Task: estimate the B3LYP-D4/C-PCM result for the first transition state in the aqueous cleavage of the Si-H bond of Si(SiH3)(CH3)(OH)-H (a cluster model of silicon with carbon) by HF (3 further explicit waters, etchant at 1 mol/L, associative path; at this point: Si-F forms and 2 H transfers).
Answer: Si-H distance (bond to the leaving group) 1.482 Å, magnitude of the imaginary frequency 445 cm-1, Si-F distance (forming bond) 2.053 Å and angle between the forming bond and the bond to the leaving group 80 degrees

Task: estimate the B3LYP-D4/C-PCM result for the second transition state in the aqueous cleavage of the Si-H bond of Si(OSiH3)3-H (a cluster model of silicon's native oxide) by OH⁻ (3 further explicit waters, etchant at 1 mol/L, associative path; at this point: Si-H breaks).
Answer: Si-H distance (bond to the leaving group) 2.159 Å and magnitude of the imaginary frequency 328 cm-1

Q: What does ωB97X-D3(BJ) give for gaseous SiHFI2 (name: fluorodiiodosilane)?
A: The Si-H distance is 1.469 Å, the Si-F distance is 1.592 Å, the Si-I distance (center to ligand) is 2.395 Å, the F-Si-H angle is 108 degrees, the F-Si-I angle is 108 degrees and the H-Si-I angle is 110 degrees.

Task: estimate the ωB97X-D3(BJ) result for the gas-phase abstraction SiH4 + Br → SiH3 + HBr.
Answer: Si-H distance (reacting bond in the first reactant) 1.48 Å, Si-H Mayer bond order (reacting bond in the first reactant) 0.96 and Hirshfeld charge on the Si in the first reactant 0.29 e

Q: What does ωB97X-D3(BJ) give for the protonolysis reaction SiHCl3(g) + H2O2(g) → SiCl3OOH(g) + H2(g)?
A: The Si-H distance (reacting bond in the first reactant) is 1.47 Å, the Si-H Mayer bond order (reacting bond in the first reactant) is 0.94, the Hirshfeld charge on the Si in the first reactant is 0.35 e, the H-O distance (reacting bond in the second reactant) is 0.97 Å and the H-O Mayer bond order (reacting bond in the second reactant) is 0.98.

Task: estimate the B3LYP-D4/C-PCM result for the first transition state in the aqueous oxidation of the Si-H bond of SiH3-H by HO2⁻ (3 further explicit waters, etchant at 1 mol/L, multistep oxidation; at this point: Si-O forms).
Answer: Si-H distance (bond to the leaving group) 1.483 Å, magnitude of the imaginary frequency 33 cm-1, Si-O distance (forming bond) 2.674 Å and angle between the forming bond and the bond to the leaving group 74 degrees

Q: What does B3LYP-D4/C-PCM give for the second transition state in the aqueous cleavage of the Si-H bond of Si(OSiH3)(SiH3)(OH)-H (a cluster model of silicon with oxygen) by F⁻ (3 further explicit waters, etchant at 1 mol/L, associative path; at this point: Si-H breaks and 2 H transfers)?
A: The Si-H distance (bond to the leaving group) is 2.239 Å and the magnitude of the imaginary frequency is 1226 cm-1.

Q: What does B3LYP-D4/C-PCM give for the first transition state in the aqueous cleavage of the Si-H bond of Si(BH3⁻)(SiH3)(OH)-H (a cluster model of silicon with boron) by HF (3 further explicit waters, etchant at 1 mol/L, associative path; at this point: Si-F forms and H transfer)?
A: The Si-H distance (bond to the leaving group) is 1.549 Å, the magnitude of the imaginary frequency is 78 cm-1, the Si-F distance (forming bond) is 1.999 Å and the angle between the forming bond and the bond to the leaving group is 157 degrees.

Q: What does B3LYP-D4/C-PCM give for the intermediate in the aqueous oxidation of the Si-H bond of Si(SiH3)(NH2)(OH)-H (a cluster model of silicon with nitrogen) by HO2⁻ (3 further explicit waters, etchant at 1 mol/L, multistep oxidation; at this point: adduct)?
A: The Si-H distance (bond to the leaving group) is 1.495 Å.

Q: What does B3LYP-D4/C-PCM give for the first transition state in the aqueous cleavage of the Si-H bond of Si(SiH3)2F-H (a cluster model of silicon) by water (3 further explicit waters, in pure water, associative path; at this point: Si-O forms and 2 H transfers)?
A: The Si-H distance (bond to the leaving group) is 1.484 Å, the magnitude of the imaginary frequency is 478 cm-1, the Si-O distance (forming bond) is 1.823 Å and the angle between the forming bond and the bond to the leaving group is 87 degrees.

Q: What does B3LYP-D4/C-PCM give for the second intermediate in the aqueous cleavage of the Si-H bond of SiH(GeH3)F-H (a cluster model of SiGe) by OH⁻ (3 further explicit waters, etchant at 1 mol/L, associative path; at this point: with the bond broken and a new group on the center)?
A: The Si-H distance (bond to the leaving group) is 3.462 Å, the Si-O distance (new bond) is 1.622 Å and the angle between the new bond and the bond to the leaving group is 35 degrees.

Q: What does B3LYP-D4/C-PCM give for the second transition state in the aqueous oxidation of the Si-H bond of Si(OSiH3)3-H (a cluster model of silicon's native oxide) by H2O2 with H3O⁺ (3 further explicit waters, etchant at 1 mol/L, its parts already together, multistep oxidation; at this point: H-O forms, Si-H breaks, O-O breaks and 2 H transfers)?
A: The Si-H distance (bond to the leaving group) is 1.566 Å and the magnitude of the imaginary frequency is 480 cm-1.